DFT results

Crystal; Space group; System; Theory; Electron effective mass [m₀]
InBN2; P3m1; -; GGA-PBEsol; 0.17
SnSSe; C2/m; +1% [010] uniaxial strain; PBE+D3(BJ); 0.34